Simulation summary

Calculations on CoGe(001)/AlInP2(001) [zincblende (100)] with r²SCAN+rVV10 yield a potential step due to the interface dipole of -0.07 eV.

Calculations on Th(111)/RbSmSe2(10-14) with r²SCAN+rVV10 yield a potential step due to the interface dipole of 0.96 eV.

Calculations on AlSb(100)/CdSnAs2(100), lattice match 3 with r²SCAN+rVV10 yield an interface dipole barrier of 0.79 eV.

With r²SCAN+rVV10, we obtain for I4/mmm Bi2O2Te(101) on P-6m2 InSe(0001) a potential step due to the interface dipole of -0.29 eV.

With r²SCAN+rVV10, we obtain for Ge(110)/MgAs4(100) a potential step due to the interface dipole of 0.24 eV.

Calculations on trigonal GeO2(10-10)/ZnGa2O4(111) with r²SCAN+rVV10 yield a potential step due to the interface dipole of 1.74 eV.

With r²SCAN+rVV10, we obtain for Cmcm ZrSi2(010) on P4/nmm LaSF(001) a potential step due to the interface dipole of -0.40 eV.

With r²SCAN+rVV10, we obtain for LaCuOS(001)/AlInN2(100) [wurtzite (11-20)] a potential step due to the interface dipole of 0.60 eV.

With r²SCAN+rVV10, we obtain for ScPt3(111)/trigonal SiO2(10-10) a potential step due to the interface dipole of -0.17 eV.

Calculations on P63mc MoN(10-10) on Pm-3m SrTiO3(100) with r²SCAN+rVV10 yield a potential step due to the interface dipole of 0.53 eV.

Calculations on SrZrN2(10-14)/rhombohedral InSe(0001) with r²SCAN+rVV10 yield a potential step due to the interface dipole of -0.97 eV.

Calculations on ZnAl2Te4(001)/FeSi(100) with r²SCAN+rVV10 yield a potential step due to the interface dipole of 0.21 eV.

With r²SCAN+rVV10, we obtain for the 2D heterostructure PbFI/WTe2 an interface dipole barrier of -0.049 eV.

With r²SCAN+rVV10, we obtain for monoclinic MoO2(010)/SiO2(101) (I-42d) a potential step due to the interface dipole of 0.82 eV.

With r²SCAN+rVV10, we obtain for ZnSnSb2(101)/AgGaTe2(101), lattice match 2 an interface dipole barrier of -0.49 eV.

Calculations on TiGe2(010)/SiO2(101) (I-42d) with r²SCAN+rVV10 yield a potential step due to the interface dipole of -1.17 eV.

Calculations on I4/mmm Bi2O2Te(112) on I41/a BaMoO4(101) with r²SCAN+rVV10 yield a potential step due to the interface dipole of 1.32 eV.

Calculations on the 2D heterostructure GeI2/HfSe3 with r²SCAN+rVV10 yield an interface dipole barrier of -0.008 eV.

With r²SCAN+rVV10, we obtain for YScO3(110)/Sb2TeSe2(0001) a potential step due to the interface dipole of -0.35 eV.

Calculations on Pm-3m RuAl(110) on R-3m LaSb5O12(10-14) with r²SCAN+rVV10 yield a potential step due to the interface dipole of -0.91 eV.

With r²SCAN+rVV10, we obtain for La3TaO7(001)/La2Zr2O7(110) a potential step due to the interface dipole of -0.42 eV.

Calculations on TaP(001)/triclinic HfZrO4(001) [baddeleyite (001)] with r²SCAN+rVV10 yield a potential step due to the interface dipole of -0.16 eV.

Calculations on Pd3S(001)/Gd2Sn2O7(110) with r²SCAN+rVV10 yield a potential step due to the interface dipole of 0.92 eV.

With r²SCAN+rVV10, we obtain for I41md NbAs(001) on R-3m B(01-12) a potential step due to the interface dipole of -0.03 eV.

Calculations on Cmcm NiB(110) on Pca21 CoAsS(010) with r²SCAN+rVV10 yield a potential step due to the interface dipole of -0.20 eV.

With r²SCAN+rVV10, we obtain for RhF3(10-14)/Ba3As14(010) a potential step due to the interface dipole of 2.27 eV.

Calculations on PdS2 on InSe with r²SCAN+rVV10 yield an interface dipole barrier of 0.014 eV.

Calculations on MoN(10-10)/Cu3NbS4(100) with r²SCAN+rVV10 yield a potential step due to the interface dipole of -0.22 eV.

Calculations on P212121 As2O5(110) on Fddd RuGa2(010) with r²SCAN+rVV10 yield a potential step due to the interface dipole of 2.44 eV.

Calculations on the 2D heterostructure GeBi2Te4/ZnPS3 with r²SCAN+rVV10 yield an interface dipole barrier of 0.061 eV.

With r²SCAN+rVV10, we obtain for Bi2OS2(001)/Cu2ZnGeTe4(001) a potential step due to the interface dipole of -0.26 eV.

With r²SCAN+rVV10, we obtain for the 2D heterostructure BiTeBr/BiOBr an interface dipole barrier of 0.015 eV.